formula & case & functional & remark & Ec,int from the path's maximum slope, forward direction [MV/cm] & intrinsic coercive field from the maximum slope of the switching path, backward [MV/cm] \\
\hline
Pca2₁ HfO₂ with 3.12% Mg on cation sites, compensated by vacancies on 1.56% of O sites & (001) film at -1% biaxial strain, one quasi-random Hf31MgO63 cell, uniform polarization reversal through the tetragonal structure & DFT-LDA & the same calculation in r2SCAN+rVV10 missed its lab check; real films switch at far lower fields & 15.8 & 13.9 \\
Ce-doped polar orthorhombic ZrO₂ (Pca2₁) with Ce on 12.5% of cation sites & stress-free, one quasi-random Zr28Ce4O64 cell, uniform polarization reversal through the tetragonal structure & DFT-LDA & the same calculation in r2SCAN+rVV10 missed its lab check; real films switch at far lower fields & 8.4 & 8.4 \\
Ti-doped polar orthorhombic ZrO₂ (Pca2₁) with Ti on 6.25% of cation sites & (001) film at -1% biaxial strain, one quasi-random Zr30Ti2O64 cell, uniform polarization reversal with oxygen crossing the cation planes, through Pbcm & DFT (PBEsol) & the same calculation in r2SCAN+rVV10 missed its lab check; real films switch at far lower fields & 13.6 & 13.6 \\
polar Pca2₁ orthorhombic ZrO₂ & (111) film at 0% biaxial strain, uniform polarization reversal with oxygen crossing the cation planes, through Pbcm & r2SCAN+rVV10 & this method missed its lab check; real films switch at far lower fields & 13.9 & 13.9 \\
Pca2₁ HfO₂ with 12.5% B on cation sites, compensated by vacancies on 3.12% of O sites & stress-free, one quasi-random Hf28B4O62 cell, uniform polarization reversal with oxygen crossing the cation planes, through Pbcm & r2SCAN meta-GGA & the same calculation in r2SCAN+rVV10 missed its lab check; real films switch at far lower fields & 39.3 & 46.8 \\
wurtzite AlN doped with 25% In on the cation sites & stress-free, one quasi-random Al36In12N48 cell, uniform polarization reversal through the layered hexagonal structure & DFT-LDA & the same calculation in r2SCAN+rVV10 missed its lab check; real films switch at far lower fields & 34.4 & 34.1 \\
wurtzite GaN with B on 16.7% of the cation sites & (0001) film at -2% biaxial strain, one quasi-random Ga40B8N48 cell, uniform polarization reversal through the layered hexagonal structure & DFT-LDA & the same calculation in r2SCAN+rVV10 missed its lab check; real films switch at far lower fields & 49.3 & 47.6 \\
polar orthorhombic (Pca21) Hf0.5Zr0.5O2 with La on 6.25% of the cation sites, Ge on 3.12% of the cation sites and compensating vacancies on 1.56% of the O sites & stress-free, one quasi-random Zr15Hf14La2GeO63 cell, uniform polarization reversal with oxygen crossing the cation planes, through Pbcm & r2SCAN meta-GGA & the same calculation in r2SCAN+rVV10 missed its lab check; real films switch at far lower fields & 13.0 & 16.9 \\
Pca2₁ Hf₀.₅Zr₀.₅O₂ with 3.12% Mg on cation sites, compensated by vacancies on 1.56% of O sites & (001) film at +2% biaxial strain, one quasi-random Zr16Hf15MgO63 cell, uniform polarization reversal with the polar and spacer layers swapping roles & DFT (PBEsol) & the same calculation in r2SCAN+rVV10 missed its lab check; real films switch at far lower fields & 35.6 & 25.4 \\
HfO₂:(Gd,Nb) in the polar Pca2₁ phase, on 6.25% and 6.25% of cation sites respectively & stress-free, one quasi-random Hf28Gd2Nb2O64 cell, uniform polarization reversal with oxygen crossing the cation planes, through Pbcm & r2SCAN meta-GGA & the same calculation in r2SCAN+rVV10 missed its lab check; real films switch at far lower fields & 18.1 & 17.8 \\
HfO₂:(Sc,Ta) in the polar Pca2₁ phase, on 12.5% and 12.5% of cation sites respectively & stress-free, one quasi-random Hf24Sc4Ta4O64 cell, uniform polarization reversal with the polar and spacer layers swapping roles & r2SCAN meta-GGA & the same calculation in r2SCAN+rVV10 missed its lab check; real films switch at far lower fields & 22.5 & 19.4 \\
Ti-doped polar orthorhombic HfO₂ (Pca2₁) with Ti on 6.25% of cation sites & stress-free, one quasi-random Hf30Ti2O64 cell, uniform polarization reversal with oxygen crossing the cation planes, through Pbcm & DFT (PBEsol) & the same calculation in r2SCAN+rVV10 missed its lab check; real films switch at far lower fields & 17.4 & 17.3 \\
polar orthorhombic (Pca21) Hf0.5Zr0.5O2 with Y on 6.25% of the cation sites and compensating vacancies on 1.56% of the O sites & (001) film at -1% biaxial strain, one quasi-random Hf15Zr15Y2O63 cell, uniform polarization reversal with the polar and spacer layers swapping roles & r2SCAN+rVV10 & this method missed its lab check; real films switch at far lower fields & 10.8 & 8.3 \\
Pca2₁ Hf₀.₅Zr₀.₅O₂ with 6.25% Ni on cation sites, compensated by vacancies on 3.12% of O sites & stress-free, one quasi-random Hf15Zr15Ni2O62 cell, uniform polarization reversal with the polar and spacer layers swapping roles & r2SCAN meta-GGA & the same calculation in r2SCAN+rVV10 missed its lab check; real films switch at far lower fields & 10.6 & 6.7 \\
wurtzite AlN doped with 4.17% B on the cation sites & (0001) film at +1% biaxial strain, one quasi-random Al46B2N48 cell, uniform polarization reversal through the layered hexagonal structure & r2SCAN meta-GGA & the same calculation in r2SCAN+rVV10 missed its lab check; real films switch at far lower fields & 34.5 & 34.4 \\
wurtzite AlN doped with 27.1% Sc on the cation sites & (0001) film at 0% biaxial strain, one quasi-random Al35Sc13N48 cell, uniform polarization reversal through the layered hexagonal structure & DFT-LDA & the same calculation in r2SCAN+rVV10 missed its lab check; real films switch at far lower fields & 22.9 & 22.6 \\
wurtzite GaN with O on 6.25% of the anion sites and compensating vacancies on 2.08% of the cation sites & stress-free, Ga47N45O3 cell, uniform polarization reversal through the layered hexagonal structure & r2SCAN meta-GGA & the same calculation in r2SCAN+rVV10 missed its lab check; real films switch at far lower fields & 39.7 & 39.7 \\
Ge-doped polar orthorhombic ZrO₂ (Pca2₁) with Ge on 3.12% of cation sites & stress-free, one quasi-random Zr31GeO64 cell, uniform polarization reversal with oxygen crossing the cation planes, through Pbcm & DFT (PBEsol) & the same calculation in r2SCAN+rVV10 missed its lab check; real films switch at far lower fields & 14.6 & 14.5 \\
wz-AlN:Ca,Ge with 12.5% Ca and 12.5% Ge as percentages of all cation sites & stress-free, one quasi-random Al36Ca6Ge6N48 cell, uniform polarization reversal through the layered hexagonal structure & r2SCAN meta-GGA & the same calculation in r2SCAN+rVV10 missed its lab check; real films switch at far lower fields & 35.7 & 34.0 \\
ZrO₂:(Y,Nb) in the polar Pca2₁ phase, on 6.25% and 6.25% of cation sites respectively & (001) film at 0% biaxial strain, one quasi-random Zr28Y2Nb2O64 cell, uniform polarization reversal through the tetragonal structure & DFT (PBEsol) & the same calculation in r2SCAN+rVV10 missed its lab check; real films switch at far lower fields & 9.1 & 8.6 \\
Pca2₁ Hf₀.₅Zr₀.₅O₂ with 6.25% Ga on cation sites, compensated by vacancies on 1.56% of O sites & (001) film at +1% biaxial strain, one quasi-random Hf15Zr15Ga2O63 cell, uniform polarization reversal through the tetragonal structure & r2SCAN+rVV10 & this method missed its lab check; the tetragonal structure is distorted; real films switch at far lower fields & 7.8 & 5.1 \\
wurtzite Al₀.₇₅Sc₀.₂₅N doped with Zn on 6.25% of cation sites and charge-compensated by vacancies on 2.08% of the N sites & stress-free, one quasi-random Al33Sc12Zn3N47 cell, uniform polarization reversal through the layered hexagonal structure & r2SCAN meta-GGA & the same calculation in r2SCAN+rVV10 missed its lab check; real films switch at far lower fields & 18.6 & 17.8 \\
Pca2_1 HfO₂:Si with 3.12% Si on the cation sublattice and 1.56% uncompensated O vacancies on the O sublattice & stress-free, one quasi-random Hf31SiO63 cell, uniform polarization reversal with the polar and spacer layers swapping roles & r2SCAN+rVV10 & this method missed its lab check; another path to the same state is lower; real films switch at far lower fields & 16.8 & 12.1 \\
Pca2₁ Hf₀.₅Zr₀.₅O₂ with 18.8% Fe on cation sites, compensated by vacancies on 4.69% of O sites & stress-free, one quasi-random Hf13Zr13Fe6O61 cell, uniform polarization reversal with oxygen crossing the cation planes, through Pbcm & r2SCAN+rVV10 & this method missed its lab check; an electronic state is unsure; real films switch at far lower fields & 13.4 & 12.1 \\
wurtzite GaN doped with 41.7% Sc on the cation sites & (0001) film at +1% biaxial strain, one quasi-random Ga28Sc20N48 cell, uniform polarization reversal through the layered hexagonal structure & r2SCAN+rVV10 & this method missed its lab check; real films switch at far lower fields & 17.8 & 17.8 \\
polar orthorhombic (Pca21) Hf0.5Zr0.5O2 with Ce on 9.38% of the cation sites & stress-free, one quasi-random Zr15Hf14Ce3O64 cell, uniform polarization reversal with oxygen crossing the cation planes, through Pbcm & r2SCAN meta-GGA & the same calculation in r2SCAN+rVV10 missed its lab check; real films switch at far lower fields & 15.6 & 15.6 \\
Pca2₁ Hf₀.₅Zr₀.₅O₂ with 6.25% Sc on cation sites, compensated by vacancies on 1.56% of O sites & (111) film at -1% biaxial strain, one quasi-random Hf15Zr15Sc2O63 cell, uniform polarization reversal with the polar and spacer layers swapping roles & r2SCAN+rVV10 & this method missed its lab check; real films switch at far lower fields & 11.6 & 10.8 \\
Pca21-phase ZrO₂ doped with 3.12% Al and 3.12% Sc (cation-site basis) and containing 1.56% compensating O vacancies (O-site basis) & stress-free, one quasi-random Zr30AlScO63 cell, uniform polarization reversal through the tetragonal structure & DFT (PBEsol) & the same calculation in r2SCAN+rVV10 missed its lab check; real films switch at far lower fields & 7.5 & 5.1 \\
Pca21-phase Hf₀.₅Zr₀.₅O₂ doped with 3.12% Ga and 3.12% Sc (cation-site basis) and containing 1.56% compensating O vacancies (O-site basis) & stress-free, one quasi-random Hf15Zr15GaScO63 cell, uniform polarization reversal with oxygen crossing the cation planes, through Pbcm & DFT (PBEsol) & the same calculation in r2SCAN+rVV10 missed its lab check; real films switch at far lower fields & 15.6 & 15.7 \\
Ti-doped polar orthorhombic Hf₀.₅Zr₀.₅O₂ (Pca2₁) with Ti on 25% of cation sites & stress-free, one quasi-random Hf12Zr12Ti8O64 cell, uniform polarization reversal with the polar and spacer layers swapping roles & r2SCAN+rVV10 & this method missed its lab check; real films switch at far lower fields & 3.8 & 6.8 \\
polar orthorhombic (Pca21) Hf0.5Zr0.5O2 with Fe on 12.5% of the cation sites and compensating vacancies on 3.12% of the O sites & stress-free, one quasi-random Hf14Zr14Fe4O62 cell, uniform polarization reversal through the tetragonal structure & DFT-LDA & the same calculation in r2SCAN+rVV10 missed its lab check; real films switch at far lower fields & 10.8 & 3.9 \\
polar orthorhombic (Pca21) ZrO2 with Mg on 3.12% of the cation sites and compensating vacancies on 1.56% of the O sites & (001) film at +2% biaxial strain, one quasi-random Zr31MgO63 cell, uniform polarization reversal with oxygen crossing the cation planes, through Pbcm & DFT-LDA & the same calculation in r2SCAN+rVV10 missed its lab check; real films switch at far lower fields & 13.5 & 13.5 \\